DFT results

HSE06@PBE predicts that MgCd3O4 [P3m1, no. 156] has a theoretical min. direct gap of 1.412 eV. HSE06@PBE gives ZrSiN2O [Cc] a theoretical min. direct gap of 4.897 eV.